First-principles data

Ni3PtAu4 [No. 166] | r2SCAN meta-GGA | cell volume per atom 15.0 A^3/atom
BaSr5SSe3Te2 [No. 8] | GAM | cell volume per atom 35.1 A^3/atom